Calculated properties

We ran HSE06 (partly with r²SCAN force constants) + T-matrix on interstitial Ni in monoclinic hafnia (defect charge of +2) (remark: not checked against measurements; the defect's scattering is probably a little low; a charged defect's resonance can depend on the cell's size; the host's anharmonic force constants fit less well than usual) and found that its lowest resonance frequency of phonon scattering from scattering phase shifts, sharp and broad resonances alike is 4.7 THz.
When In-site Ir in indium gallium zinc oxide (space group No. 160) (ordered structure, neutral charge state) is calculated with r²SCAN + T-matrix (remark: not checked against measurements; the real, disordered material conducts heat much less well), the lowest resonance frequency of phonon scattering from scattering phase shifts, sharp and broad resonances alike is 3.6 THz.
We ran HSE06 (partly with r²SCAN force constants) + T-matrix on O-site F in sapphire (aluminum oxide) (defect charge of +1) (remark: not checked against measurements; the defect's scattering is probably a little low; a charged defect's resonance can depend on the cell's size) and found that its lowest resonance frequency of phonon scattering from scattering phase shifts, sharp and broad resonances alike is 8.3 THz.
We ran PBEsol (partly with r²SCAN force constants) + T-matrix on Mo on C's site in C (space group Fd-3m) (charge +1, 1 unpaired electron) (remark: not checked against measurements; leaves out scattering by the defect's spin or reorientation; rough, as its electronic state depends on the k-points; sensitive to a small gap between the defect's levels) and found that its lowest resonance frequency of phonon scattering from scattering phase shifts, sharp and broad resonances alike is 2.8 THz.
We ran HSE06 (partly with r²SCAN force constants) + T-matrix on a vacancy on N's site in wurtzite InN (space group P63mc) (charge +1) (remark: not checked against measurements; the defect's scattering is probably a little low; a charged defect's resonance can depend on the cell's size; a lower structure may have been missed; this charge state may not be the stable one) and found that its lowest resonance frequency of phonon scattering from scattering phase shifts, sharp and broad resonances alike is 1.5 THz.
When Zn-site In in zinc(II) oxide (defect charge of +1) is calculated with r²SCAN + T-matrix (remark: not checked against measurements; the defect's scattering is probably a little low; a charged defect's resonance can depend on the cell's size), the lowest resonance frequency of phonon scattering from scattering phase shifts, sharp and broad resonances alike is 2.3 THz.
When Ca on Si's site in 4H-SiC (space group P63mc) (4H polytype, quasi-cubic (k) Si site, charge +1, 3 unpaired electrons) is calculated with HSE06 (partly with r²SCAN force constants) + T-matrix (remark: not checked against measurements; the defect's scattering is probably a little low; a charged defect's resonance can depend on the cell's size; leaves out scattering by the defect's spin or reorientation; from a small supercell, whose images affect the defect strongly), the lowest resonance frequency of phonon scattering from scattering phase shifts, sharp and broad resonances alike is 3.9 THz.
We ran PBEsol (partly with r²SCAN force constants) + T-matrix on a substitutional N dopant in silicon (charge state -1, N relaxed off-center) (remark: not checked against measurements; from a small supercell, whose images affect the defect strongly; sensitive to a small gap between the defect's levels) and found that its lowest resonance frequency of phonon scattering from scattering phase shifts, sharp and broad resonances alike is 2.6 THz.
We ran PBEsol (partly with r²SCAN force constants) + T-matrix on Be-site C in α-beryllia (defect charge of +2) (remark: not checked against measurements; the defect's scattering is probably a little low; a charged defect's resonance can depend on the cell's size) and found that its lowest resonance frequency of phonon scattering from scattering phase shifts, sharp and broad resonances alike is 13 THz.
When a substitutional Ta dopant in germanium (relaxed off-site Ta, interstitial–vacancy-like configuration, defect charge +1) is calculated with r²SCAN + T-matrix (remark: not checked against measurements), the lowest resonance frequency of phonon scattering from scattering phase shifts, sharp and broad resonances alike is 1.7 THz.
We ran r²SCAN + T-matrix on Ga-site Sb in gallium(III) nitride (charge state q = 0) (remark: not checked against measurements) and found that its lowest resonance frequency of phonon scattering from scattering phase shifts, sharp and broad resonances alike is 2.7 THz.
When the O vacancy in β-gallium(III) oxide (space group No. 12) (O_3c site (2 oct. Ga nearest neighbors), charge-neutral) is calculated with HSE06 (partly with r²SCAN force constants) + T-matrix (remark: not checked against measurements; a lower structure may have been missed; this charge state may not be the stable one), the lowest resonance frequency of phonon scattering from scattering phase shifts, sharp and broad resonances alike is 1.3 THz.